Calculated properties

[transition-state theory on optB88-vdW//r2SCAN+rVV10] bare Ru(0001), reaction [C6H6N]* + Ru(dmbd)(CO)3 → [C6H6N]Ru(dmbd)(CO)2* + CO (Ru(dmbd)(CO)3 = tricarbonyl(2,3-dimethylbutadiene)ruthenium) at a full inhibitor layer of aniline (bound by aniline → C6H6N* + ½ H2; 1.9 per nm²), 1.57 nm² cell, gas at 10 Pa (remark: not checked against measurements; from a constrained structure, not a true saddle; the product can fall back, so it assumes a further step that takes 1 s; with estimated vibrations): lg(r_net / s⁻¹) per site, competing pathways excluded, T = 150 °C = 0.0, lg(r_net / s⁻¹) per site, competing pathways excluded, T = 250 °C = -0.6, lg(r_net / s⁻¹) per site, competing pathways excluded, T = 350 °C = -1.7
[transition-state theory on HSE06-D3(BJ)//r2SCAN+rVV10] amorphous HfO2 film surface with an areal OH density of 6.7/nm², reaction OH* + CF3C2H4SH → C3H4F3S* + H2O, 1.19 nm² supercell, gas pressure 10 Pa (remark: r2SCAN+rVV10 missed its lab check on sticking probabilities; one patch of a glass that a learned potential made; the product can fall back, so it assumes a further step that takes 1 s; with estimated vibrations): lg(r_net / s⁻¹) per site, competing pathways excluded, T = 150 °C = -3.1, lg(r_net / s⁻¹) per site, competing pathways excluded, T = 250 °C = -2.5, lg(r_net / s⁻¹) per site, competing pathways excluded, T = 350 °C = -1.7, lg(r_net / s⁻¹) per site, competing pathways excluded, T = 450 °C = -1.1